HfO2/SiO2 on Si0.5Ge0.5(001) pseudomorphically strained to Si, O atom (bonded to 2 Si at 1.65 to 1.66 Å with an angle of 160°; 2.8 Å from the defect's centre; 2.4 Å into the amorphous SiO2 from the Si0.5Ge0.5/SiO2 interface at the channel's upper face) at a Si dangling bond (backed by one Ge, one O and one Si) with added OH (charge 0; 0.2 Å into the amorphous SiO2 from the Si0.5Ge0.5/SiO2 interface at the channel's upper face) in a stack | PBEsol ΔSCF on HSE06 geometries (remark: atoms' shifts narrowly missed their lab check; one small model of the interface; the alloy is an ordered stand-in) | core-level O 1s binding-energy shift (relative to the mean line inside the amorphous SiO2 on the channel's upper face without the defect) 0.27 eV | initial-state part of the O 1s shift (relative to the mean line inside the amorphous SiO2 on the channel's upper face without the defect) 0.47 eV | final-state (screening) part of the O 1s shift (relative to the mean line inside the amorphous SiO2 on the channel's upper face without the defect) -0.20 eV
Si0.5Ge0.5(100)-(2×1), with one Cl on each dimer atom, O atom (in C4H10AlO; bonded to C and Al) of reacted AlMe2(OiPr) (split into C4H10AlClO (with Cl from the slab, with no bond to the surface) and CH3 (on Ge)), coverage 0.82 per nm² | HSE06 ΔSCF on r²SCAN+rVV10 geometries (remark: not checked against measurements; one random arrangement of the alloy; other products may be lower) | core-level O 1s binding-energy shift (relative to O bonded to C and Al in gaseous AlMe2(OiPr)) -0.46 eV
clean Cu(111), O atom (in C11H10Co2O5; bonded to C; O-C 1.16 Å; one of 4 alike) of the adsorbed product of the step CCTBA → CO* + C11H10Co2O5* (CCTBA dissociates at its Co-C bond), coverage 1.14 per nm² | r²SCAN ΔSCF on r²SCAN+rVV10 geometries (remark: not checked against measurements; the product may have lower forms) | core-level O 1s binding-energy shift (relative to O bonded to C in gaseous CCTBA, after adding the adsorbate-free surface's work function) -2.80 eV | initial-state part of the O 1s shift (relative to O bonded to C in gaseous CCTBA, after adding the adsorbate-free surface's work function) -0.37 eV | final-state (screening) part of the O 1s shift (relative to O bonded to C in gaseous CCTBA, after adding the adsorbate-free surface's work function) -2.43 eV
non-crystalline In–Ga–Zn oxide with [In]:[Ga]:[Zn] = 2:3:1, O atom (neighbours Ga at 1.86 Å (which has 4 O), Ga at 1.91 Å (4 O), In at 2.11 Å (5 O); 3.36 Å from the defect) at an O vacancy holding one H (charge +1; as H on metal; the missing O was bonded to 1 In and 2 Ga; nearest metals Ga at 1.8 Å, In at 1.9 Å, Ga at 2.8 Å, Ga at 3.3 Å and Ga at 3.4 Å) | HSE06 ΔSCF on r²SCAN geometries (remark: not checked against measurements; a learned potential made the glass; without the cell's charged background, about 0.2 eV higher per unit of positive charge) | core-level O 1s binding-energy shift (relative to its element's mean in the defect-free film) 0.26 eV
amorphous indium zinc oxide with an atomic In:Zn ratio of 1:2, O atom (neighbours Zn at 1.97 Å (which has 4 O), Zn at 2.07 Å (5 O), In at 2.08 Å (5 O), In at 2.29 Å (5 O); 2.93 Å from the defect) at an O vacancy (charge 0; the missing O was bonded to 1 In and 3 Zn; nearest metals Zn at 1.7 Å, Zn at 1.8 Å, In at 2.2 Å, Zn at 2.7 Å and In at 3.0 Å) | r²SCAN ΔSCF (remark: not checked against measurements; a learned potential made the glass; it may ionize in a larger cell; includes a lasting rearrangement of the glass) | core-level O 1s binding-energy shift (relative to its element's mean in the defect-free film) -0.12 eV
amorphous indium zinc oxide with an atomic In:Zn ratio of 1:3, O atom (of a hydroxyl; neighbours Zn at 1.92 Å (which has 4 O), Zn at 2.13 Å (4 O); H at 0.967 Å; 0.97 Å from the defect) at interstitial H (charge -1; as a hydroxyl; nearest metals Zn at 2.5 Å, Zn at 2.6 Å, Zn at 2.7 Å, Zn at 2.7 Å and In at 2.9 Å) | LAK ΔSCF on r²SCAN geometries (remark: a learned potential made the glass; it may ionize in a larger cell; metals trap two of the electrons, and in HSE06 such forms are almost never as stable as charge +1; includes a lasting rearrangement of the glass; without the cell's charged background, about 0.2 eV higher per unit of positive charge) | core-level O 1s binding-energy shift (relative to its element's mean in the defect-free film) 0.67 eV
hydroxylated hexagonal La2O3(0001), with 10.0 OH per nm², O atom (in C3H8AlO2; bonded to H and Al; accepting an H bond from O) of the adsorbed product of the step O-AlMe(OiPr)* + H2O → O-Al(OH)(OiPr)* + CH4 (earlier: AlMe2(OiPr) monomer binds at O-H and loses Me as CH4), coverage 0.83 per nm² | HSE06 ΔSCF on r²SCAN+rVV10 geometries (remark: not checked against measurements; one of several forms of this termination; the surface is metastable, as it has a lower form; the product may have lower forms; a little less sure, as it converged slowly) | core-level O 1s binding-energy shift (relative to O bonded to 2 H in gaseous H2O) -4.16 eV
monolayer MoS2 capped with amorphous HfO2, O atom (bonded to 3 Hf at 2.15 to 2.31 Å; 0.0 Å from the defect's centre; 2.0 Å into the amorphous HfO2 from the interface) at an O dangling bond (backed by three Hf) (charge -1; 2.0 Å into the amorphous HfO2 from the interface) in a stack | HSE06 ΔSCF on HSE06+D3(BJ) geometries (remark: atoms' shifts narrowly missed their lab check; one small model of the interface) | core-level O 1s binding-energy shift (relative to the mean line inside the amorphous HfO2 without the defect) -0.71 eV
metal-insulator-metal stack of amorphous HfO2 and amorphous SiO2 with TiN(001) electrodes (oxygen excess of 1.7 nm⁻²), O atom (bonded to 2 Si at 1.59 to 1.66 Å with an angle of 166°; 2.2 Å from the defect's centre; 4.0 Å into the amorphous SiO2 from the electrode's outer plane) at an O vacancy (2.0 Å into the amorphous SiO2 from the electrode's outer plane) in a stack | r²SCAN ΔSCF (remark: atoms' shifts narrowly missed their lab check; one small model of the interface; the stack has a lower, rebuilt form) | core-level O 1s binding-energy shift (relative to the same atom without the defect) -0.92 eV
a-HfO2 on a-In3GaZn2O8, O atom (bonded to 1 Zn at 2.01 Å and 3 In at 2.15 to 2.27 Å; 1.5 Å from the defect's centre; 3.4 Å into the amorphous In3GaZn2O8 from the interface) at an O vacancy (charge 0; 4.0 Å into the amorphous In3GaZn2O8 from the interface) in a stack | r²SCAN ΔSCF on HSE06 geometries (remark: atoms' shifts narrowly missed their lab check; one small model of the interface; includes a wider rearrangement of the stack; atoms move off their sites; the defect has rebonded away from its first site) | core-level O 1s binding-energy shift (relative to the same atom without the defect) 0.64 eV
monoclinic ZrO2, V_O-Sc_Zr pair, charge -1, on the O site with 4 Zr at 2.15 to 2.27 Å, atom: O with 2 Zr at 2.03 to 2.12 Å and 1 Sc at 2.05 Å, 2.0 Å from the defect | r²SCAN ΔSCF (remark: such values missed their lab check) | core-level O 1s binding-energy shift (relative to the same site in the perfect crystal) -0.46 eV | core-level O 1s binding-energy shift (relative to the mean over O's sites in the perfect crystal) -0.68 eV | initial-state part of the O 1s shift (relative to the same site in the perfect crystal) -0.42 eV | final-state (screening) part of the O 1s shift (relative to the same site in the perfect crystal) -0.04 eV
monoclinic HfO2(010) between TiN(001) electrodes with 7.5 more O per nm², O atom (bonded to 2 Ti at 1.92 to 1.94 Å and 1 Hf at 2.10 Å; bonded to the added Ti; 2.0 Å into the monoclinic HfO2(010) from the electrode's outer plane) at Ti on Hf's site (2.9 Å into the monoclinic HfO2(010) from the electrode's outer plane) in a stack | r²SCAN ΔSCF (remark: atoms' shifts narrowly missed their lab check; one small model of the interface; the shift's zero is unsure by a few tenths of an eV) | core-level O 1s binding-energy shift (relative to the mean line 3 to 5.5 Å from the metal in the monoclinic HfO2(010) without the defect) -0.64 eV
HfSiO4 [I41/amd, tetragonal], Y_Hf-F_O pair, charge 0, atom: O with 1 Si at 1.61 Å, 1 Hf at 2.18 Å and 1 Y at 2.21 Å, 2.2 Å from the defect | PBEsol ΔSCF on r²SCAN geometries (remark: such values missed their lab check) | core-level O 1s binding-energy shift (relative to the perfect crystal) -0.35 eV
non-crystalline In–Ga–Zn oxide with [In]:[Ga]:[Zn] = 1:2:1, O atom (neighbours Ga at 1.84 Å (which has 4 O), Ga at 1.88 Å (5 O), In at 2.18 Å (5 O)), defect-free, quenched sample 5 | LAK ΔSCF on r²SCAN geometries (remark: not checked against measurements; a learned potential made the glass) | core-level O 1s binding-energy shift (relative to its element's mean in the defect-free film) 0.09 eV
SiO2/GaN(1-100), O atom (bonded to 1 Si at 1.60 Å and 1 Ga at 1.84 Å with an angle of 129°; 2.9 Å from the defect's centre; 1.0 Å into the amorphous SiO2 from the interface) at an N vacancy (charge -1; 0.6 Å into the GaN from the interface) in a stack | PBEsol ΔSCF on HSE06 geometries (remark: atoms' shifts narrowly missed their lab check; one small model of the interface) | core-level O 1s binding-energy shift (relative to the same atom without the defect) -0.68 eV | initial-state part of the O 1s shift (relative to the same atom without the defect) -0.51 eV | final-state (screening) part of the O 1s shift (relative to the same atom without the defect) -0.17 eV
metal-insulator-metal stack (monoclinic HfO2(001), TaN(001) electrodes), O atom (bonded to 2 Hf at 1.89 to 2.12 Å and 1 Ta at 2.22 Å; 3.1 Å from the defect's centre; 2.0 Å into the monoclinic HfO2(001) from the electrode's outer plane) at Cl on O's site (2.2 Å into the monoclinic HfO2(001) from the electrode's outer plane) in a stack | PBEsol ΔSCF on r²SCAN geometries (remark: atoms' shifts narrowly missed their lab check; one small model of the interface; the stack has a lower, rebuilt form) | core-level O 1s binding-energy shift (relative to the same atom without the defect) 0.48 eV | initial-state part of the O 1s shift (relative to the same atom without the defect) 0.44 eV | final-state (screening) part of the O 1s shift (relative to the same atom without the defect) 0.04 eV
non-crystalline In–Ga–Zn oxide with [In]:[Ga]:[Zn] = 2:2:1, O atom (of a hydroxyl; neighbours In at 2.17 Å (which has 5 O), In at 2.28 Å (6 O); H at 0.970 Å; 0.97 Å from the defect) at interstitial H (charge -1; as a hydroxyl; nearest metals In at 2.6 Å, Ga at 2.7 Å, In at 2.8 Å, Ga at 2.8 Å and In at 2.8 Å) | LAK ΔSCF on r²SCAN geometries (remark: a learned potential made the glass; metals trap two of the electrons, and in HSE06 such forms are almost never as stable as charge +1; includes a lasting rearrangement of the glass; without the cell's charged background, about 0.2 eV higher per unit of positive charge) | core-level O 1s binding-energy shift (relative to its element's mean in the defect-free film) 0.95 eV
non-crystalline In–Ga–Zn oxide with [In]:[Ga]:[Zn] = 1:4:1, O atom (neighbours Ga at 1.80 Å (which has 4 O), Ga at 2.00 Å (5 O), In at 2.15 Å (6 O); 3.67 Å from the defect) at an O vacancy holding one H (charge -1; as H on metal; the missing O was bonded to 1 In, 2 Ga and 1 Zn; nearest metals Ga at 1.7 Å, Zn at 2.1 Å, In at 2.3 Å, Ga at 2.6 Å and Ga at 3.4 Å) | r²SCAN ΔSCF (remark: not checked against measurements; a learned potential made the glass; metals trap two of the electrons, and in HSE06 such forms are almost never as stable as charge +1; includes a lasting rearrangement of the glass; without the cell's charged background, about 0.2 eV higher per unit of positive charge) | core-level O 1s binding-energy shift (relative to its element's mean in the defect-free film) -0.49 eV
amorphous In-Ga-Zn oxide (In:Ga:Zn = 5:1:6), O atom (neighbours Zn at 2.00 Å (which has 4 O), Zn at 2.06 Å (5 O), Zn at 2.06 Å (4 O), In at 2.14 Å (5 O); 3.92 Å from the defect) at an O vacancy holding one H (charge +1; as H on metal; the missing O was bonded to 1 In and 2 Zn; nearest metals Zn at 1.9 Å, Zn at 2.0 Å, In at 2.3 Å, Zn at 2.8 Å and Zn at 3.1 Å) | HSE06 ΔSCF on r²SCAN geometries (remark: not checked against measurements; a learned potential made the glass; includes a lasting rearrangement of the glass; without the cell's charged background, about 0.2 eV higher per unit of positive charge) | core-level O 1s binding-energy shift (relative to its element's mean in the defect-free film) -0.55 eV
amorphous gallium zinc oxide with an atomic Ga:Zn ratio of 5:1, O atom (of those within 4 Å) whose 1s level changes most at an O vacancy (charge +2) | HSE06 ΔSCF on r²SCAN geometries (remark: not checked against measurements; a learned potential made the glass; without the cell's charged background, about 0.2 eV higher per unit of positive charge; some sites include a lasting rearrangement of the glass) | core-level O 1s binding-energy shift (relative to its element's mean in the defect-free film, mean over 35 sites) 0.52 eV | core-level O 1s binding-energy shift (relative to its element's mean in the defect-free film, lowest of 35 sites) -0.60 eV | core-level O 1s binding-energy shift (relative to its element's mean in the defect-free film, highest of 35 sites) 1.72 eV | core-level O 1s binding-energy shift (relative to its element's mean in the defect-free film, mean over the 6 sites where it's bonded to 2 Ga and 1 Zn) 0.07 eV | core-level O 1s binding-energy shift (relative to its element's mean in the defect-free film, mean over the 20 sites where it's bonded to 3 Ga) 0.76 eV | core-level O 1s binding-energy shift (relative to its element's mean in the defect-free film, mean over the 5 sites where it's bonded to 3 Ga and 1 Zn) 0.34 eV
m-HfO2, N_i-Ta_Hf pair, charge 0, on the O site with 3 Hf at 2.04 to 2.14 Å, atom: O with 1 N at 1.49 Å, 1 Ta at 2.02 Å and 2 Hf at 2.18 to 2.67 Å, part of the defect | HSE06 ΔSCF on r²SCAN geometries (remark: such values missed their lab check) | core-level O 1s binding-energy shift (relative to the mean over O's sites in the perfect crystal) 1.39 eV
hydroxylated (0001) surface of α-Al2O3 with a bridging OH density of 15.3 nm⁻², O atom (in C10H14IrO4; bonded to C; accepting 2 H bonds from O) of the adsorbed product of the step O-H* + Ir(acac)3 → O-Ir(acac)2* + Hacac, coverage 0.73 per nm² | HSE06 ΔSCF on r²SCAN+rVV10 geometries (remark: not checked against measurements; the product may have lower forms) | core-level O 1s binding-energy shift (relative to O bonded to C and Ir in gaseous Ir(acac)3) -2.51 eV
clean Rh(111), O atom (in Cl3MoO; bonded to Mo) of the adsorbed product of the step MoOCl4 → MoOCl3* + Cl*, coverage 1.01 per nm² | r²SCAN ΔSCF on r²SCAN+rVV10 geometries (remark: not checked against measurements; the product may have lower forms) | core-level O 1s binding-energy shift (relative to O bonded to Mo in gaseous MoOCl4, after adding the adsorbate-free surface's work function) -4.15 eV | initial-state part of the O 1s shift (relative to O bonded to Mo in gaseous MoOCl4, after adding the adsorbate-free surface's work function) -1.50 eV | final-state (screening) part of the O 1s shift (relative to O bonded to Mo in gaseous MoOCl4, after adding the adsorbate-free surface's work function) -2.65 eV
amorphous indium zinc oxide with an atomic In:Zn ratio of 5:1, O atom (of a hydroxyl; neighbours In at 2.28 Å (which has 6 O), In at 2.29 Å (6 O), In at 2.45 Å (6 O); H at 0.996 Å; 1.0 Å from the defect) at interstitial H (charge -1; as a hydroxyl; nearest metals In at 2.6 Å, In at 2.8 Å, In at 2.8 Å, In at 2.8 Å and In at 2.8 Å) | r²SCAN ΔSCF (remark: a learned potential made the glass; it may ionize in a larger cell; metals trap two of the electrons, and in HSE06 such forms are almost never as stable as charge +1; includes a lasting rearrangement of the glass; without the cell's charged background, about 0.2 eV higher per unit of positive charge) | core-level O 1s binding-energy shift (relative to its element's mean in the defect-free film) 1.15 eV